- Zr<sub>5</sub>Ge<sub>3</sub>N (space group P6<sub>3</sub>/mcm), Hf<sub>Zr</sub> defect (8-fold site), doped with 3.33% hafnium: r²SCAN electronic density of states near the Fermi level (within about 0.4 eV) 0.419 states/eV per atom
- ZnY<sub>4</sub>N<sub>3</sub> (space group P6<sub>3</sub>/mmc), V<sub>Y</sub><sup>0</sup> defect (6-fold site), 48 atoms/cell: r²SCAN electronic density of states near the Fermi level (within about 0.4 eV) 0.381 states/eV per atom
- CaPdZn11 (space group P-1): LDA electronic density of states near the Fermi level (within about 0.4 eV) 0.329 states/eV per atom
- Ta<sub>5</sub>Si<sub>3</sub> (space group Fmmm): LDA electronic density of states near the Fermi level (within about 0.4 eV) 0.377 states/eV per atom
- In<sub>2</sub>Pd<sub>8</sub>La (space group P-1): N12 electronic density of states near the Fermi level (within about 0.4 eV) 0.419 states/eV per atom
- Y2Ir3Si5 (space group C2/c), Zn substituting for Si (site 3 of 3), 1 in 20: optPBE-vdW electronic density of states near the Fermi level (within about 0.4 eV) 0.332 states/eV per atom
- NbRuSr<sub>2</sub>O<sub>6</sub> (space group Fm-3m): mBEEF electronic density of states near the Fermi level (within about 0.4 eV) 0.289 states/eV per atom, spin polarization ratio near the Fermi energy -74.78 %, highest spin moment of any atom 0.799 Bohr magnetons
- Bi<sub>3</sub>Sc<sub>8</sub>AsTe<sub>4</sub> (space group R-3m), P<sub>Te</sub> defect (site 1 of 2), 1 of 8 replaced: LDA electronic density of states near the Fermi level (within about 0.4 eV) 0.531 states/eV per atom